DFT results

When monoclinic Li2B2O4(OH)4 [P21/c, monoclinic] is calculated with r2SCAN+rVV10, the bulk modulus is 43 GPa. When trigonal Pd2Au7 [P-31m, trigonal] is calculated with r2SCAN, the bulk modulus is 161 GPa. We ran r2SCAN on monoclinic Ga7Al3 [C2/m, monoclinic] and found that its bulk modulus is 66 GPa. When CdZnGe2P4 [I-4] is calculated with r2SCAN, the bulk modulus is 79 GPa. When cubic UIr3 [Pm-3m, cubic] is calculated with r2SCAN, the bulk modulus is 274 GPa. We ran r2SCAN on tetragonal Sc3TiRh4 [P4/mmm, tetragonal] and found that its bulk modulus is 155 GPa. We ran r2SCAN+rVV10 on orthorhombic HgCd2SeS2 [Cmc21, orthorhombic] and found that its bulk modulus is 59 GPa. When hexagonal Nb2PdAl3 [P63/mmc, hexagonal] is calculated with r2SCAN, the bulk modulus is 168 GPa. When orthorhombic Zr2Au3Ga [Pmm2, orthorhombic] is calculated with r2SCAN, the bulk modulus is 143 GPa. We ran r2SCAN+U on purple bronze TlMo6O17 and found that its bulk modulus is 65 GPa. When monoclinic MnFe3Ga [P21/m, monoclinic] is calculated with r2SCAN, the bulk modulus is 132 GPa. We ran r2SCAN on orthorhombic Sc2TiNiCu2Al3 [Amm2, orthorhombic] and found that its bulk modulus is 118 GPa. We ran r2SCAN+U on eveite (Mn2(AsO4)(OH)) and found that its bulk modulus is 74 GPa. We ran r2SCAN on orthorhombic CsIO4 [Pnma, orthorhombic] and found that its bulk modulus is 17 GPa. When orthorhombic EuAl2S4 [Cccm, orthorhombic] is calculated with r2SCAN, the bulk modulus is 41 GPa. When tetragonal Ti5MoRu4 [P4/mmm, tetragonal] is calculated with r2SCAN, the bulk modulus is 218 GPa.